First-principles data

HSE06 hybrid DFT predicts that S on O's site next to S on O's site in alpha-quartz SiO2 (P3221) (charge +1, spin 1/2, about C2 symmetry, nucleus: Si with 3 O at 1.59 to 1.60 Å and 1 S at 2.15 Å, 2.15 Å from the atom with the most spin, mean of 2 alike) (remark: the isotropic part lacks core polarization) has a ²⁹Si Fermi contact term of 0.67 MHz and an anisotropic HF interaction constant b for ²⁹Si (defined by A∥ = a + 2b) of -1.15 MHz.
r2SCAN on HSE06 geometries gives a substitutional Mg impurity at the Si site (Mg_Si) in 3C-SiC (No. 216) (3C polytype, charge +1, spin 3/2, about Td symmetry, nucleus: Si with 4 C at 1.88 to 1.89 Å, 3.58 Å from the atom with the most spin, mean of 6 alike) (remark: the isotropic part lacks core polarization) a ²⁹Si Fermi contact term of 0.80 MHz and an anisotropic HF interaction constant b for ²⁹Si (defined by A∥ = a + 2b) of -0.10 MHz.
PBEsol on HSE06 geometries predicts that Mg on Si's site next to P on Si's site in beta-Si3N4 (P63/m) (charge +1, spin 1, about C1 symmetry, nucleus: Si with 4 N at 1.72 to 1.74 Å, 3.54 Å from the atom with the most spin) (remark: the isotropic part lacks core polarization) has a ²⁹Si Fermi contact term of 9.21 MHz and an anisotropic HF interaction constant b for ²⁹Si (defined by A∥ = a + 2b) of 0.07 MHz.
HSE06 hybrid DFT gives the P-B pair (P_Si–B_Si) in sinoite (Si2N2O) (charge +1, spin 1/2, about C1 symmetry, nucleus: Si with 1 O at 1.60 Å and 3 N at 1.70 to 1.81 Å, 1.81 Å from the atom with the most spin) (remark: not fully relaxed; the isotropic part lacks core polarization) a ²⁹Si Fermi contact term of 27.5 MHz and an anisotropic HF interaction constant b for ²⁹Si (defined by A∥ = a + 2b) of 0.34 MHz.
PBEsol on HSE06 geometries gives the Sn-Au pair (Sn_Si–Au_Si) in diamond cubic Si (charge 0, spin 1/2, about Cs symmetry, nucleus: Si with 3 Si at 2.32 to 2.36 Å and 1 Au at 2.36 Å, 4.13 Å from the atom with the most spin) (remark: rough, as it's sensitive to the k-mesh; the isotropic part lacks core polarization) a ²⁹Si Fermi contact term of 12.7 MHz and an anisotropic HF interaction constant b for ²⁹Si (defined by A∥ = a + 2b) of 1.22 MHz.
r2SCAN on HSE06 geometries predicts that Cr on Si's site in zinc-blende SiGe (F-43m) (an ordered alloy, charge 0, spin 1, about Td symmetry, nucleus: Si with 4 Ge at 2.40 Å, 7.86 Å from the atom with the most spin, mean of 12 alike) (remark: may be spin-contaminated; the isotropic part lacks core polarization) has a ²⁹Si Fermi contact term of 2.36 MHz and an anisotropic HF interaction constant b for ²⁹Si (defined by A∥ = a + 2b) of 0.60 MHz.
r2SCAN on HSE06 geometries predicts that B on Si's site next to F on O's site in HfSiO4 (I41/amd) (charge +1, spin 1/2, about Cs symmetry, nucleus: Si with 4 O at 1.62 to 1.63 Å, 3.2 Å from the atom with the most spin) (remark: the isotropic part lacks core polarization) has a ²⁹Si Fermi contact term of 2.61 MHz and an anisotropic HF interaction constant b for ²⁹Si (defined by A∥ = a + 2b) of -0.28 MHz.
HSE06 hybrid DFT predicts that the O-Si pair (O_i–Si_Zr) in m-ZrO2 (charge +1, spin 1/2, about C1 symmetry, nucleus: Si with 6 O at 1.73 to 1.87 Å, part of the defect, 1.85 Å from the atom with the most spin) (remark: the isotropic part lacks core polarization) has a ²⁹Si Fermi contact term of 15.9 MHz and an anisotropic HF interaction constant b for ²⁹Si (defined by A∥ = a + 2b) of -0.44 MHz.